Calculated properties

C3H9AsN6O4 in P-1, (1-11) surface, ending in H over O, from the bulk band edges / HSE / ionization energy 7.22 eV
zircon-type ytterbium orthovanadate(100) surface, terminated by O over YbVO2 / r²SCAN / site-projected magnetic moment of the outermost Yb atoms 0.94 Bohr magnetons